Calculated properties

monoclinic PtNi3 (C2/m, monoclinic)
functional: DFT (PBEsol)
a-axis length: 8.390 Å
lattice constant b: 2.607 Å
unit cell dimension c: 4.367 Å
density ρ: 13.14 g cm⁻³
mean NN distance: 2.500 Å
interaxial angle β in the conventional cell: 101.0 deg

SrLu2O4 (I41/amd), N substituting for O, 1 in 16
functional: r2SCAN meta-GGA
a-axis length: 6.825 Å
unit cell dimension c: 9.653 Å
average of the 4 shortest interatomic distances from the doping site: 2.324 Å
volume change per atom: 0.559 %